Simulation summary

[r2SCAN meta-GGA] Ag3TeS3 in P21/m: CIE L* = 65, a* value = -5, CIELAB b* = 1, CIE 1976 a,b chroma = 5
[r2SCAN meta-GGA] MnCoGe in P3m1: fractional change in magnetic moment per fractional change in volume = 0.98, bulk modulus (K) = 125 GPa
[r2SCAN meta-GGA] GaTaO4 in C2/m: ⟨q_Bader⟩(Ga) = 2.05 e, ⟨q_Bader⟩(Ta) = 3.01 e, ⟨q_Bader⟩(O) = -1.27 e
[r2SCAN meta-GGA] Ni3Pt4Ga2 in C2/m: Ni 3d partial density of states at the Fermi level per eV per Ni atom = 1.10, Pt 5d partial density of states at the Fermi level per eV per Pt atom = 0.50, Ga 4s partial density of states at the Fermi level per eV per Ga atom = 0.075, Ga 4p partial density of states at the Fermi level per eV per Ga atom = 0.22
[r2SCAN with spin–orbit coupling] Na6O(PO4)Cl in F-43m: r2SCAN gap with SOC = 3.05 eV
[r2SCAN meta-GGA] Y3Pd2Al in P4/mmm: enthalpy of formation = -0.7 eV atom⁻¹
[r2SCAN with spin–orbit coupling] Ca2BiTaO6 in R-3: valence-band spin splitting Δv = 0.00 meV, spin-splitting parameter α of the valence band = 0.00 eV Å, spin-orbit-induced spin splitting in the conduction band = 0.00 meV, linear spin-splitting coefficient of the conduction band = 0.00 eV Å
[r2SCAN meta-GGA] InSe2O5F in C2221: computed bandgap = 3.8 eV
[r2SCAN+rVV10] NaSc5Te8 in C2/m: nearest-neighbour bond length d(Sc–Te) = 2.83 Å, nearest-neighbour bond length d(Na–Te) = 3.64 Å
[r2SCAN meta-GGA] Rh2ZnAl8 in C2/m: closest Al–Al contact distance = 2.44 Å, nearest-neighbour bond length d(Rh–Al) = 2.52 Å, nearest-neighbour bond length d(Zn–Al) = 2.56 Å
[r2SCAN+rVV10] Ba2SrPd in Immm: incompressibility = 14 GPa
[r2SCAN+U] CaMnO2 in Pmmn: second-order elastic constant C11 = 252 GPa, second-order elastic constant C12 = 81.4 GPa, second-order elastic constant C13 = 84.3 GPa, second-order elastic constant C22 = 227 GPa, second-order elastic constant C23 = 80.5 GPa, second-order elastic constant C33 = 249 GPa